Computed values

Compound & Symmetry & Functional & Calculated E_g [eV] \\
\hline
BaSrAu4 & P6/mmm, No. 191 & HSE06 & 0.00 \\
Mo3V & Cmcm, No. 63 & vdW-DF-C09 & 0.00 \\